amorphous W4N with one W atom replaced by Sb, average over sites | DFT-r2SCAN (remark: not checked against measurements; a learned potential made the glass; only 2 sites gave a value; sites were chosen for an easy hop of the host's atom) | defect-pair binding energy with a neighbouring V_W (positive: attractive, negative: repulsive) 0.94 eV | migration energy for exchange with a neighbouring W vacancy 0.53 eV | Q − Q_self for the vacancy hop, with W as the self-diffusing atom (barrier difference less binding) -1.36 eV
Bi on W's site in amorphous W4N, mean over sites | DFT-r2SCAN (remark: not checked against measurements; a learned potential made the glass; only 2 sites gave a value; sites were chosen for an easy hop of the host's atom) | defect-pair binding energy with a neighbouring V_W (positive: attractive, negative: repulsive) 1.44 eV